Computed values

| Compound | Space group | System | Theory | Result |
|---|---|---|---|---|
| La4Zn3Cu | Pmm2 | - | PBEsol | near-Fermi-level density of states (DOS, window half-width ≈ 0.2 eV) 1.065 states/eV per atom |
| Zr5Se8Te2 | P3m1 | -2% biaxial strain in the (0001) plane | r²SCAN+rVV10 | near-Fermi-level density of states (DOS, window half-width ≈ 0.4 eV) 0.198 states/eV per atom; strain energy per atom 9.060 meV per atom; average in-plane normal stress (+ tensile, − compressive) -2.592 GPa |
| orthorhombic Ru4Cu3Ag2 | Imm2 | 8 GPa | r2SCAN | near-Fermi-level density of states (DOS, window half-width ≈ 0.2 eV) 0.857 states/eV per atom |
| trigonal NiAg2CuIn2 | P3m1 | (0001) plane strained biaxially by -4.5%, remaining dimensions unchanged | r2SCAN | average nearest-neighbor distance 2.634 Å; min. Ag–1NN distance 2.651 Å; largest Ag–ligand distance in the first coordination shell 3.206 Å |